An N atom (bonded to 2 C and Hf, and to Ga of the surface) of intact adsorbed HfCp(NMe2)3 on bare a-InGaZnO4 (coverage 0.86 × 10¹⁴ cm⁻²) was studied in PBEsol ΔSCF on r²SCAN+rVV10 geometries (remark: not checked against measurements; one small patch, and a learned potential made the glass), where its core-level N 1s binding-energy shift (relative to N bonded to 2 C and Hf in gaseous HfCp(NMe2)3) equals 1.08 eV. Within PBEsol on HSE06 geometries, F on O's site in rutile TiO2 in P42/mnm (charge 0, spin 1/2, about Cs symmetry, nucleus: Ti with 6 O at 1.92 to 2.00 Å, 3.5 Å from the atom with the most spin) (remark: hardly checked against measurements for such a metal; much of the isotropic part may be the PAW potential's error; the orbital term is left out, and may be large) is found to have an isotropic ⁴⁷Ti hyperfine coupling a of -1.59 MHz. AlHF adsorbed on Al/Ni-terminated NiAl(110) was studied in optB88-vdW//rev-vdW-DF2 (remark: the same calculation in rev-vdW-DF2 missed its lab check), where its formation energy (against Al(s) and HF(g)) equals -2.35 eV. Oxygen in an interstitial position (O_i) in GaN (lowest-energy configuration for each charge state) was studied in HSE06 (remark: not checked against measurements), where its change in formation energy at a hydrostatic volume change of -1.5% (charge 0) equals 198 meV, its change in formation energy at a hydrostatic volume change of +1.5% (charge 0) equals -192 meV, its change in formation energy at -2% biaxial strain in the (001) plane (charge 0) equals 159 meV, its change in formation energy at +2% biaxial strain in the (001) plane (charge 0) equals -419 meV, its change in formation energy at -1% strain under uniaxial stress along [100] in the most favourable orientation (charge 0) equals -1 meV and its change in formation energy at +1% strain under uniaxial stress along [100] in the most favourable orientation (charge 0) equals -70 meV.